First-principles data

formula, case, functional, remark, result
the reaction Ta(NH2)Cp(CO)* → TaCp(CO)* + NH2* on N-terminated ε-TaN(10-11), -, r²SCAN+rVV10//rev-vdW-DF2, the same calculation in rev-vdW-DF2 missed its lab check, activation energy (Ea) relative to the adsorbed reactant state 0.83 eV
Mo(NH)(OH)Cl2* decomposition to Mo(NH)(OH)Cl* + Cl* over Mo/N-terminated β-Mo2N(001), -, rev-vdW-DF2, this method missed its lab check; the program warned about an electronic state, activation energy (Ea) relative to the adsorbed reactant state 0.72 eV
elementary step CH3N* + * → CH3* + N* on TaSi2(10-12) with Si termination, -, optB88-vdW//rev-vdW-DF2, the same calculation in rev-vdW-DF2 missed its lab check; the surface itself rearranges, activation energy (Ea) relative to the adsorbed reactant state 1.79 eV
the reaction NHN* → N2* + H* on Rh(111), -, RPBE//rev-vdW-DF2, the saddle is mainly another motion than the bond's breaking, activation energy (Ea) relative to the adsorbed reactant state 0.50 eV
the reaction MoCp(CO)2* → Mo(CO)2* + (Cp)* on Mo(110), -, optB88-vdW//rev-vdW-DF2, the same calculation in rev-vdW-DF2 missed its lab check; a much lower path may exist; DFT didn't follow the whole path, activation energy (Ea) relative to the adsorbed reactant state 1.77 eV
CH2CHCH* → CHCHCH* + H* on the Si-terminated tetragonal WSi2(112) surface, -, rev-vdW-DF2, this method missed its lab check, activation energy (Ea) relative to the adsorbed reactant state 1.51 eV
reaction Ru(EtCp)(dmpd)* → Ru(CH3C(CH)CHC(CH2)CH3)(EtCp)* + H* on Ru(0001) precovered with 1.3 (EtCp) per nm², "1.59 nm² cell, dmpd: 2,4-dimethylpentadienyl", RPBE//rev-vdW-DF2, "the barrier may be too high, as the path starts above the reactants' lowest state; the reactant is unbound in this method, so this means little", activation energy (Ea) relative to the adsorbed reactant state 1.65 eV
reaction CH3O* → HCHO* + H* on Si-terminated ZrSi2(021) (axes c < a < b), -, optB88-vdW//rev-vdW-DF2, the same calculation in rev-vdW-DF2 missed its lab check, activation energy (Ea) relative to the adsorbed reactant state 1.70 eV
reaction Al(CH3)2* → Al(CH3)* + CH3* on Al/Ni-terminated NiAl(110) precovered with 6.4 CH per nm², 0.94 nm² cell, rev-vdW-DF2, this method missed its lab check on clean surfaces' barriers; the layer has a lower arrangement that the search missed, "activation energy (Ea) relative to the adsorbed reactant state 0.46 eV; transition-state energy relative to that on the clean surface, both referenced to the gas phase -0.19 eV"
the reaction cyclo[CH(SiCl3)CHCHCHCH]* → (Cp)* + SiCl3* on Si-terminated hexagonal MoSi2(10-11), -, RPBE//rev-vdW-DF2, -, activation energy (Ea) relative to the adsorbed reactant state 2.14 eV; energy of the activated complex relative to the reactant in the gas phase 1.91 eV
"RhF4* ⟶ RhF3* + F* at the Si-terminated (011) facet of RhSi (MnP structure type, lattice constants b < a < c)", -, RPBE//rev-vdW-DF2, the saddle is mainly another motion than the bond's breaking; further bonds break past the saddle, activation energy (Ea) relative to the adsorbed reactant state 0.05 eV
the reaction HCl* → Cl* + H* on Al-terminated Al3Ti(110), -, RPBE//rev-vdW-DF2, -, activation energy (Ea) relative to the adsorbed reactant state 0.32 eV; energy of the activated complex relative to the reactant in the gas phase 0.28 eV